Calculations on the etch step (*Si)3SiF + H(g) → (*Si)2SiHF + *Si• (H• breaking the Si-Si back bond) on Si(111), with one F on each top Si atom (1.15 nm² cell) with transition-state theory on HSE06-D3(BJ)//r2SCAN+rVV10 with a CCSD(T) cluster correction (remark: this method missed its lab check on barriers; semilocal DFT tends to lower or remove radicals' barriers; the saddle may be that of another motion) yield a log10 of the reaction rate per free site (s⁻¹) from the gas at 1 Torr and 25 °C of 4.3, a log10 of the reaction rate per free site (s⁻¹) from the gas at 1 Torr and 250 °C of 4.7 and a log10 of the reaction rate per free site (s⁻¹) from the gas at 1 Torr and 600 °C of 5.0.

With transition-state theory on HSE06-D3(BJ)//r2SCAN+rVV10, we obtain for the reaction O-SiH(NMe2)2* + H2O → O-SiH(NMe2)(OH)* + HNMe2 (co-reactant's ligand exchange; following O-H* + SiH(NMe2)3 → O-SiH(NMe2)2* + HNMe2; the grafted Si is bonded to one O of the surface) on α-cristobalite SiO₂(101) with single silanols (one OH per surface Si) at 4.9 per nm² (1.63 nm² supercell) (remark: r2SCAN+rVV10 missed its lab check on barriers; a higher saddle may lie on the way) a log10 of the reaction rate per free site in s⁻¹ from the gas at 1 Torr and 100 °C of -3.0, a log10 of the reaction rate per free site in s⁻¹ from the gas at 1 Torr and 200 °C of -2.2, a log10 of the reaction rate per free site in s⁻¹ from the gas at 1 Torr and 300 °C of -1.7, a log10 of the reaction rate per free site in s⁻¹ from the gas at 1 Torr and 400 °C of -1.3, a log k (base 10, s⁻¹) referenced to the adsorbed state, T = 100 °C of -0.7 and a log k (base 10, s⁻¹) referenced to the adsorbed state, T = 200 °C of 1.9.